First-principles data

formula; space group; case; theory; remark; result
Au2In3IrY3 (10-10) surface; #189; 19.8 Å film; LDA (VWN); -; density of states within about 0.2 eV of the Fermi level 0.769 states/eV per atom
PdRuTi4 (110) surface; #123; 6.5 Å film; DFT-r2SCAN; -; density of states within about 0.2 eV of the Fermi level 1.278 states/eV per atom
PRuSrZn (100) surface; #129; 11.8 Å film; DFT-HSE06; -; density of states within about 0.2 eV of the Fermi level 0.311 states/eV per atom
MnSb2; Pa-3; (001) surface, 12.9 Å film; DFT-r2SCAN; -; "density of states within about 0.2 eV of the Fermi level 0.325 states/eV per atom; spin polarisation near the Fermi level 8.27 %; largest spin moment on one atom 3.774 μB"
Al5Mn (10-10) surface; #182; 12.4 Å film; DFT-PBEsol; doubtful; density of states within about 0.2 eV of the Fermi level 0.557 states/eV per atom
La4CuZn; P4/mmm; (110) surface, 10.5 Å film; HSE12; -; density of states within about 0.2 eV of the Fermi level 0.759 states/eV per atom
CaMg3 (10-11) surface; #194; 15.7 Å film; DFT-PBEsol; -; density of states within about 0.2 eV of the Fermi level 0.659 states/eV per atom
CaSnZn (10-10) surface; #186; 4.0 Å film; DFT-r2SCAN; -; density of states within about 0.2 eV of the Fermi level 0.318 states/eV per atom
Ta2Te3; #12; ultrathin sheet, 1 layer; HSE06+D3(BJ); -; density of states within about 0.2 eV of the Fermi level 0.317 states/eV per atom
AgSr2; -; (101)-cut slab, about 10 Å thick, with La for the outermost Sr; SOGGA; -; density of states within about 0.2 eV of the Fermi level 1.204 states/eV per atom
BaSr2Pd; Cmcm; (001) surface, 5.2 Å film; DFT-HSE06; -; density of states within about 0.2 eV of the Fermi level 0.693 states/eV per atom
BCU (100) surface; #63; 5.4 Å film; DFT-HSE06; -; density of states within about 0.2 eV of the Fermi level 0.590 states/eV per atom
Sc4IrCu2In; R-3m; (11-20) surface, 11.6 Å film; DFT-r2SCAN; -; density of states within about 0.2 eV of the Fermi level 0.674 states/eV per atom
rock-salt GaP; Fm-3m; (001) surface, 7.6 Å film; rSCAN; -; density of states within about 0.2 eV of the Fermi level 0.512 states/eV per atom
CuPt2W (110) surface; #123; 7.8 Å film; DFT (LDA); -; density of states within about 0.2 eV of the Fermi level 0.707 states/eV per atom
Al2CuPd (110) surface; #225; 10.6 Å film; DFT-r2SCAN; doubtful; density of states within about 0.2 eV of the Fermi level 0.282 states/eV per atom
Ta3NbMo2; P4/mmm; (110) surface, 9.1 Å film; r2SCAN+SOC; -; density of states within about 0.2 eV of the Fermi level 0.936 states/eV per atom
Al2CFe2La2 (010) surface; #12; 8.4 Å film; BEEF-vdW; -; density of states within about 0.2 eV of the Fermi level 0.978 states/eV per atom
BaRh2In5; Immm; (010) surface, 19.5 Å film; DFT-PBEsol; -; density of states within about 0.2 eV of the Fermi level 0.538 states/eV per atom
RhTi2 (110) surface; #139; 4.3 Å film; DFT-r2SCAN; -; density of states within about 0.2 eV of the Fermi level 1.337 states/eV per atom
Hf2TaS4Se2; C2/m; -; rVV10; -; "density of states within about 0.2 eV of the Fermi level 0.358 states/eV per atom; shear modulus (Hill average) 25.73 GPa; Young's modulus (Hill average) 63.38 GPa; Poisson's ratio (Hill average) 0.231"
Cu4RuY5; -; (110)-cut slab, about 7 Å thick; DFT (LDA); -; density of states within about 0.2 eV of the Fermi level 0.822 states/eV per atom
Ag3BaSb2 (110) surface; #12; 8.8 Å film; r2SCAN+SOC; -; density of states within about 0.2 eV of the Fermi level 0.202 states/eV per atom
ordered Mg0.2Zn0.8Zr (101) surface; #123; 6.5 Å film; r2SCAN+SOC; -; density of states within about 0.2 eV of the Fermi level 0.896 states/eV per atom